First-principles data

With PBEsol, we obtain for In on the Sb site (In_Sb) in Pd3Ca2Sb (P63/mmc) (1 in 6) an electronic density of states near the Fermi level (within about 0.4 eV) of 0.474 states/eV per atom.
With r2SCAN, we obtain for a (100) thin film of Sn4Ir (about 13 Å thick, with Ge for the outermost Sn) an E_vac − EF of 4.6 eV.
Calculations on Fe on the Mn site (Fe_Mn) in In2AgMnTe4 (I-42m) (1 in 4) with r2SCAN yield an energy of substitution of 0.8 eV.
With HSE06, we obtain for a (110) thin film of In4ZnCa5 (about 8 Å thick) an electronic density of states near the Fermi level (within about 0.2 eV) of 0.544 states/eV per atom.
With MGGAC, we obtain for a neutral N monovacancy (V_N) (site 6 of 8) in Ge3Si3N8 (Cc) (28-atom cell) a total spin moment per cell of 0.998 μB and a maximum local spin moment of 0.194 μB.
With HSE12, we obtain for Li2CdSiSeS2Te (P1) (remark: doubtful: it includes the strain energy of another functional's geometry) an energy relative to the composition-weighted average of Li2CdSiSe3Te and Li2CdSiS3Te in their Cm forms of -2.262 meV atom⁻¹.
Calculations on the Sn2RuLa5 (010) surface (Pbam) (6.2 Å film) with PBEsol yield a specific surface energy of 0.9 J m-2.
Calculations on Ag3ZnIn8 (Pm-3m) with r²SCAN+D4 yield an E_form of 0.0 eV atom⁻¹.
Calculations on Sc on the Hf site (Sc_Hf) in HfBa2Te4 (P21/m) (1 in 4) with TM yield a calculated largest eigenvalue gap in the neighborhood of the Fermi level of 1.147 eV and a calculated E_LUMO − E_HOMO of 0.000 eV.
With r²SCAN+D3(BJ), we obtain for the AlInP2 (110) surface (I-42d) (8.0 Å film) an ionization potential of 5.8 eV.
Calculations on Ni2SrGe (R-3m) with r2SCAN yield a unit-cell edge length a of 4.096 Å, a cell length c of 15.72 Å, a ρ of 6.057 g/cm3, an avg. NN distance rNN of 2.530 Å and a shortest nearest-neighbor distance of 2.388 Å.
With MS-PBEl, we obtain for La4MgCaSe2S4 (Pm) a volume per atom of 25 A^3/atom.
With MEAM (force field), we obtain for FeCo3 (I4/mmm) a volume per atom of 11 A^3/atom.
Calculations on I substituting for Se in Y2Ga2Se (R-3m) (1 in 7) with r2SCAN yield an energy of substitution of 2.1 eV.
Calculations on Nb6InS8 (P3) with LDA yield an electronic density of states near the Fermi level (within about 0.4 eV) of 0.362 states/eV per atom.
With r2SCAN, we obtain for Ca on the Ba site (Ca_Ba) in Nb4BaO6 (P4/mmm) (1 in 4) an electronic density of states near the Fermi level (within about 0.4 eV) of 0.232 states/eV per atom.
With PBEsol, we obtain for the (010) surface of CaH2F4 (Fddd) (5.0 Å film) a specific surface energy of 0.3 J m-2.
With SOGGA, we obtain for V3NiPt (Cmcm) an E_form of -0.3 eV atom⁻¹.
Calculations on PtHfGe (P31m) with vdW-DF yield an electronic density of states near the Fermi level (within about 0.4 eV) of 0.406 states/eV per atom.
Calculations on V2W (P-3m1) with r2SCAN yield an electronic density of states near the Fermi level (within about 0.2 eV) of 1.196 states/eV per atom and a ⟨vF⟩ of 3.374 10⁵ m/s.
Calculations on a neutral B monovacancy (V_B) (site 2 of 2) in Ta3MgB8 (P6/mmm) (48-atom cell, from the pure elements) with PET-OMat-S (machine-learned potential) yield a ΔEf of 0.5 eV.
Calculations on the neutral He interstitial (He_i) in FeTeSe (P2/m) (24-atom cell, from the pure elements) with MACE-MPA-0+D3(BJ) (machine-learned potential) yield a ΔEf of 0.8 eV.
Calculations on neutral Pd on the Sb site (Pd_Sb) (4-fold site) in Pd4MgBa2Sb3 (P-4m2) (30-atom cell, from the pure elements) with optB88-vdW (remark: doubtful: it includes the strain energy of another functional's geometry) yield a ΔEf of 1.4 eV.
With r²SCAN+SOC, we obtain for Ta2W2Mo (R-3m) an electronic density of states near the Fermi level (within about 0.2 eV) of 0.519 states/eV per atom.
With PBEsol, we obtain for the (100) surface of Ca2MgS3 (Immm) (11.6 Å film) a calculated VBM–CBM gap of 1.8 eV.
Calculations on a neutral Al monovacancy (V_Al) in AlMo2W (Fm-3m) (32-atom cell) with r2SCAN yield a mean outward NN displacement Δr around the defect of -0.187 Å and a greatest distance moved by any host atom of 0.187 Å.
With r²SCAN+rVV10, we obtain for W substituting for Bi (next to 3 S) in Bi3Te2S (P-3m1) (4.17% W) a unit-cell edge length a of 4.311 Å, a cell length c of 23.58 Å, an average distance from the dopant site to its 3 nearest neighbors of 2.334 Å and a relative change in mean atomic volume of -1.729 %.
Calculations on the (100) surface of Cd2Zn3S4Se (I-4m2) (7.9 Å film) with N12 yield an electron affinity of 3.6 eV.
With HSE06, we obtain for Cd on the In site (Cd_In) in InHgCl (I4/mmm) (1 in 10) (remark: doubtful: it includes the strain energy of another functional's geometry) an energy of substitution of 0.6 eV.
With PBEsol, we obtain for a neutral Sn monovacancy (V_Sn) (next to 3 Ge and 1 Sn) in Sn2Ge2Si3 (Cm) (42-atom cell, from the pure elements) (remark: doubtful) a ΔEf of 1.4 eV.
With PBEsol, we obtain for Zn2CdSeTe2 (I-4m2) an electron effective mass of 0.07 m_0.
Calculations on Pb6S2Te3Se (Cm) with PBEsol (remark: doubtful) yield a hole effective mass (harmonic mean over directions) of 0.107 m_0.